In₂B₂Al₃Sb₇ (R3m) by DFT-r2SCAN → computed energy gap 0.0 eV
Mn₅CuGe₂ (Amm2), -1% uniaxial strain parallel to [010] by DFT-r2SCAN → computed energy gap 0.0 eV
Ni2Pd8Ga (C2/m) by vdW-DF → computed energy gap 0.0 eV
ScPtAgAl (F-43m), on the lattice of ScPtCuAl by HSEsol+SOC → computed energy gap 0.0 eV
NbCr₃Al₂C₂ (P3m1) by rMS-RPBEl → computed energy gap 0.0 eV
BaCo2Pb2 (I4/mmm) by DFT-PBEsol → computed energy gap 0.0 eV
Sb₈Se₉ (R3̄m), under biaxial strain of +1% in the (0001) plane by rev-vdW-DF2 → computed energy gap 0.0 eV
Li₈SnGeO₈ (Amm2) by evGW@r2SCAN → computed energy gap 6.8 eV